First-principles data

Within r2SCAN+D3(BJ), SnZnS2 (space group Cm) is found to have a harmonic average of the effective mass of holes over crystal directions of 0.449 m₀.

Zr3Pd4Sb2As2 (space group I-42m) was studied in DFT-PBEsol, where its harmonic average of the effective mass of holes over crystal directions equals 0.504 m₀.

Ba2PN3 (space group Cmcm) was studied in SCAN, where its harmonic average of the effective mass of holes over crystal directions equals 1.132 m₀.

Within DFT-PBEsol, Bi4O4TeS (space group Cmmm) (remark: doubtful: the gap is so narrow that the bands may be inverted) is found to have a harmonic average of the effective mass of holes over crystal directions of 0.466 m₀.

magnesium hafnate (space group R-3) was studied in DFT-HSE06 (remark: doubtful), where its harmonic average of the effective mass of holes over crystal directions equals 2.264 m₀.

Within TASK, HgVO3 (space group P-1) (remark: doubtful) is found to have a harmonic average of the effective mass of holes over crystal directions of 0.980 m₀.

Within DFT (LDA), a sheet of In3GaSe3S (space group Pm) (2 layers) is found to have a harmonic average of the effective mass of holes over crystal directions of 3.550 m₀.

Be6Hg2Mg3ZnTe12 (space group Cm) was studied in HSEsol, where its harmonic average of the effective mass of holes over crystal directions equals 0.422 m₀.

Within MS-PBEl, a 2D slab of LaH2I (space group P-3m1) (N = 2 layers) is found to have a harmonic average of the effective mass of holes over crystal directions of 2.623 m₀.

Mg4N2HF (space group Imma) was studied in mBJ (remark: doubtful), where its harmonic average of the effective mass of holes over crystal directions equals 1.132 m₀.

Within DFT-PBEsol, CsIF (space group I4/mmm) is found to have a harmonic average of the effective mass of holes over crystal directions of 1.448 m₀, a shear modulus (VRH average) of 6.81 GPa, a Young's modulus E in the Hill approximation of 18.19 GPa, a single-crystal elastic constant C11 of 23.35 GPa and a single-crystal elastic constant C12 of 9.38 GPa.

Within DFT-PBEsol, ordered Ta0.5Nb0.5N (space group Imm2) is found to have a harmonic average of the effective mass of holes over crystal directions of 0.160 m₀, a shear modulus (VRH average) of 259.8 GPa, a Young's modulus E in the Hill approximation of 624.9 GPa, a Poisson's ratio from the Hill-averaged bulk and shear moduli of 0.203 and a longitudinal acoustic velocity (polycrystalline average) of 7.697 km s⁻¹.

A 2D slab of NaTaOCl4 (space group C2/m) (1L nanosheet) was studied in rev-vdW-DF2 (remark: doubtful), where its harmonic average of the effective mass of holes over crystal directions equals 1.740 m₀.

Within DFT-r2SCAN, In6Ga4AsP5Sb4 (space group C2) (remark: doubtful: the gap is so narrow that the bands may be inverted) is found to have a harmonic average of the effective mass of holes over crystal directions of 0.068 m₀.

Within DFT (LDA), a 2D slab of Mg2VI6 (space group C2/m) (1L nanosheet) (remark: doubtful) is found to have a harmonic average of the effective mass of holes over crystal directions of 5.775 m₀.

BeSiP2 (space group Pmn2_1) was studied in DFT-PBEsol (remark: doubtful: the gap is so narrow that the bands may be inverted), where its harmonic average of the effective mass of holes over crystal directions equals 0.469 m₀.

AuGaS2 (space group Cc) was studied in DFT-PBEsol, where its harmonic average of the effective mass of holes over crystal directions equals 0.359 m₀, its shear modulus (VRH average) equals 17.48 GPa, its Young's modulus E in the Hill approximation equals 44.20 GPa, its Poisson's ratio from the Hill-averaged bulk and shear moduli equals 0.264 and its longitudinal acoustic velocity (polycrystalline average) equals 2.882 km s⁻¹.

Pb4CdTe2Se3 (space group Cm) was studied in GAM, where its harmonic average of the effective mass of holes over crystal directions equals 0.214 m₀.

Within DFT-r2SCAN, Mg2CdZnS4 (space group Cm) is found to have a harmonic average of the effective mass of holes over crystal directions of 0.610 m₀.

Within DFT (LDA), bismuth orthoniobate (space group Cmc2_1) is found to have a harmonic average of the effective mass of holes over crystal directions of 1.472 m₀.

Within vdW-DF2, Mg4SeO3 (space group Pm-3m) is found to have a harmonic average of the effective mass of holes over crystal directions of 0.675 m₀, a shear modulus (VRH average) of 71.81 GPa, a Young's modulus E in the Hill approximation of 173.7 GPa, a highest zone-center phonon frequency of the computed cell of 524.8 cm^-1, a median photon energy of the optical transitions of 8.211 eV and a Poisson's ratio from the Hill-averaged bulk and shear moduli of 0.209.

Mg2Cd2S3Se (space group Amm2) was studied in DFT-PBEsol, where its harmonic average of the effective mass of holes over crystal directions equals 0.444 m₀, its shear modulus (VRH average) equals 16.95 GPa, its Young's modulus E in the Hill approximation equals 46.27 GPa, its Poisson's ratio from the Hill-averaged bulk and shear moduli equals 0.365, its longitudinal acoustic velocity (polycrystalline average) equals 4.571 km s⁻¹ and its transverse acoustic velocity vT in polycrystalline form equals 2.110 km s⁻¹.

Pb6SeS2Br6 (space group C2/m) was studied in r2SCAN+rVV10, where its harmonic average of the effective mass of holes over crystal directions equals 0.506 m₀ and its ΔH_mix relative to Pb2SeBr2 (R-3m) and Pb2SBr2 (R-3m) equals 1.535 meV/atom.

FrCdI3 (space group C2/m) was studied in DFT-r2SCAN, where its harmonic average of the effective mass of holes over crystal directions equals 0.979 m₀.